1. ordered CdS$_{0.5}$Se$_{0.5}$ (space group I2$_1$2$_1$2$_1$), neutral V$_{Se}$ (site 1 of 2), 32-atom supercell, referenced to the pure elements: DFT-r2SCAN ΔE$_f$ 3.03 eV
2. C$_2$Hf$_5$Ta (space group P3m1), neutral O$_{i}$, 32-atom supercell, referenced to the pure elements: DFT-HSE06 (remark: doubtful: it includes the strain energy of another functional's geometry) ΔE$_f$ -6.01 eV
3. Ag$_2$Al (space group Cm), neutral V$_{Ag}$ (site 1 of 4), in the aluminum-rich limit, using a cell of 36 atoms: PET-OMat-S (machine-learned potential) ΔE$_f$ 0.65 eV
4. AlIn$_4$PSb$_4$ (space group Cm), neutral Cu$_{i}$, 30-atom supercell, referenced to the pure elements: DFT-r2SCAN (remark: doubtful) ΔE$_f$ 1.64 eV
5. Cl$_4$FK$_2$V (space group P4/mmm), neutral Vac$_{K}$, 32-atom supercell, referenced to the pure elements: r2SCAN+rVV10 (remark: doubtful: it includes the strain energy of another functional's geometry) ΔE$_f$ 3.97 eV
6. As$_4$BeCdSn$_2$ (space group I$\bar{4}$2m), neutral V$_{Sn}$, 32-atom supercell, referenced to the pure elements: DFT-r2SCAN ΔE$_f$ 3.98 eV
7. GaSi$_3$Y$_3$ (space group Imm2), neutral Ga$_{Si}$ (3-fold site), 35-atom supercell, referenced to the pure elements: DFT-HSE06 (remark: doubtful: it includes the strain energy of another functional's geometry) ΔE$_f$ -0.14 eV
8. Ba$_2$GaGePt$_6$ (space group R$\bar{3}$m), neutral Ga$_{Pt}$, 30-atom supercell, referenced to the pure elements: DFT-r2SCAN ΔE$_f$ 0.48 eV
9. Ga$_3$Hf$_3$Sb$_3$Ti$_7$ (space group P$\bar{6}$2m), neutral Ti$_{Sb}$, 32-atom supercell, referenced to the pure elements: r2SCAN+SOC (remark: doubtful: it includes the strain energy of another functional's geometry) ΔE$_f$ 1.95 eV
10. HfO$_8$TiZr$_2$ (space group C2/m), neutral Hf$_{Zr}$, 36-atom supercell, referenced to the pure elements: DFT-PBEsol (remark: doubtful: two programs disagree under PBEsol) ΔE$_f$ -0.20 eV
11. ordered Si$_{0.5}$Ge$_{0.5}$ (space group R3m), neutral V$_{Si}$ (site 2 of 8), in the silicon-rich limit, using a cell of 48 atoms: PET-MAD-S 1.6 (machine-learned potential) ΔE$_f$ 3.20 eV
12. As$_3$Ga$_5$Te$_3$ (space group Pmm2), neutral V$_{Ga}$ (next to 3 As and 1 Te), 66-atom supercell, referenced to the pure elements: DFT-PBEsol ΔE$_f$ 1.81 eV
13. GaS (space group Pnnm), neutral V$_{Ga}$, in the sulfur-rich limit, using a cell of 64 atoms: DFT-r2SCAN ΔE$_f$ 1.82 eV
14. Ge$_2$Sn (space group Pmm2), neutral V$_{Ge}$ (site 4 of 8), in the tin-rich limit, using a cell of 24 atoms: SevenNet-l3i5 (machine-learned potential) ΔE$_f$ 1.49 eV
15. CdSnO2 (space group Pm), neutral O vacancy (site 2 of 6), 24-atom cell, from the pure elements: DFT-HSE06 (remark: doubtful: it includes the strain energy of another functional's geometry) ΔE$_f$ 3.12 eV
16. Cr$_3$N (space group P312), neutral V$_{Cr}$, in the nitrogen-rich limit, using a cell of 24 atoms: DFT-PBEsol ΔE$_f$ 1.44 eV
17. BaSr3S4 (space group Cmmm), neutral S vacancy (next to 2 Ba and 4 Sr), 48-atom cell, from the pure elements: PBEsol+D3 (remark: doubtful: it includes the strain energy of another functional's geometry) ΔE$_f$ 5.66 eV
18. TiPd12Sn3 (space group P4/mmm), neutral Pd vacancy (site 5 of 5), 32-atom cell, from the pure elements: optB88-vdW (remark: doubtful: it includes the strain energy of another functional's geometry) ΔE$_f$ 0.73 eV
19. Cd8S7Se (space group Pmm2), neutral Cd interstitial, 32-atom cell, from the pure elements: DFT-PBEsol ΔE$_f$ 2.60 eV
20. PdZn2F6 (space group P-31m), neutral Xe interstitial, 27-atom cell, from the pure elements: SG4 (remark: doubtful: it includes the strain energy of another functional's geometry) ΔE$_f$ 2.91 eV
21. Rb2TcF6 (space group P-3m1), neutral Rb vacancy, 27-atom cell, from the pure elements: PET-MAD-S 1.6 (machine-learned potential) ΔE$_f$ 3.97 eV
22. Ga4Te2SeS, neutral Ga vacancy (VGa) (site 6 of 8) in a sheet, 32-atom simulation cell, with respect to the elemental phases: DFT-HSE06 (remark: doubtful: it includes the strain energy of another functional's geometry) ΔE$_f$ 2.34 eV
23. NbS$_3$Se$_5$W$_3$ (space group Cm), neutral V$_{W}$ (site 2 of 3), 24-atom supercell, referenced to the pure elements: rMS-RPBEl (remark: doubtful: it includes the strain energy of another functional's geometry) ΔE$_f$ 3.57 eV
24. Ge$_7$Si$_2$Sn$_3$ (space group P3m1), neutral Ge$_{Sn}$ (next to 1 Ge and 3 Sn), 36-atom supercell, referenced to the pure elements: PET-OMat-S (machine-learned potential) ΔE$_f$ -0.31 eV